Calculated properties

DFT (PBEsol) predicts that a lone Mo adatom on stepped Cu(111) at the B step (triangular microfacet) (remark: the adatom is metastable, as it's lower once it enters or rearranges the surface) has a total-energy difference, adatom at the base of the step minus adatom on the terrace of -1.000 eV. RPBE gives a single Ir adatom at an A-type step on Ir(111) with W in every other edge site (remark: the added element's arrangement is assumed) a total-energy difference, adatom at the base of the step minus adatom on the terrace of -1.653 eV. RPBE gives a single Mo adatom at an A step (with a square microfacet) of Rh(111) (remark: the adatom is metastable, as it's lower once it enters or rearranges the surface) a total-energy difference, adatom at the base of the step minus adatom on the terrace of -0.998 eV. r2SCAN+rVV10 predicts that a lone Ir adatom on stepped Ru(0001) at the B step (triangular microfacet) (remark: the program warned about an electronic state; the slab's magnetism may be an artefact) has a total-energy difference, adatom at the base of the step minus adatom on the terrace of -0.787 eV. RPBE predicts that a lone Ni adatom at a step of Mo(110) whose edge runs along a close-packed row has a total-energy difference, adatom at the base of the step minus adatom on the terrace of -0.405 eV.